First-principles data

crystal & space group & case & method & remark & result \\
\hline
MoS2 (molybdenum(IV) sulfide) & - & 2D form, ε_yy = +1.6%, other strain components zero, y in-plane and ⊥ shortest lattice vector & GFN1-xTB (tight binding) & - & E_strained − E_unstrained 2.051 meV/atom; 2D uniaxial stress σ (positive in tension) 1.300 N/m \\
Mg2SiO4 & Fd-3m & -3% biaxial strain in the (001) plane & PET-OMat-S (machine-learned potential) & - & E_strained − E_unstrained 20.02 meV/atom; average in-plane stress (tensile positive) -11.70 GPa \\
RuMoSr2Ba2O8 & Amm2 & biaxial ε_∥ = +1%, (001) plane & DFT-PBE & - & E_strained − E_unstrained 2.529 meV/atom; average in-plane stress (tensile positive) 2.653 GPa \\
In4PAs2Sb & Pm & biaxial ε_∥ = +1.5%, (001) plane & DFT-PBEsol & - & E_strained − E_unstrained 4.181 meV/atom; average in-plane stress (tensile positive) 1.539 GPa \\
Lu (lutetium) & P63/mmc & -2.25% [0001] uniaxial strain, lateral dimensions fixed & DFT-PBE & doubtful & E_strained − E_unstrained 5.180 meV/atom \\
NbLa3O7 & Cmcm & biaxial ε_∥ = -2.4%, (001) plane & PET-OMat-S (machine-learned potential) & - & E_strained − E_unstrained 13.05 meV/atom; average in-plane stress (tensile positive) -5.861 GPa \\
rock salt yttrium mononitride & Fm-3m & (001) in-plane biaxial strain of +1.6%, no out-of-plane cell relaxation & PET-OMat-S (machine-learned potential) & - & E_strained − E_unstrained 8.595 meV/atom; average in-plane stress (tensile positive) 5.606 GPa \\
Al4PAs3 & Pmm2 & +3% biaxial strain in the (001) plane, other dimensions held & DFT-PBEsol & - & E_strained − E_unstrained 19.71 meV/atom; average in-plane stress (tensile positive) 4.498 GPa \\